Computed values

Within r²SCAN+rVV10, TaNi5 (space group Cmmm) is found to have a modulus of rigidity (G) of 102 GPa and a Young's modulus of 268 GPa.
The (010) surface of ScGa2 (space group Cmmm) was studied in RPBE (remark: on (010), next to Ga and Sc), where its dissociation barrier of adsorbed N2 (RPBE) equals 1.61 eV, its DFT-RPBE N2 dissociation barrier starting from the gas-phase molecule equals 1.34 eV, its final-state energy EFS for N2 dissociation (adjacent fragments, RPBE) equals -0.34 eV and its N2 dissociation TS energy (RPBE) equals 1.336 eV.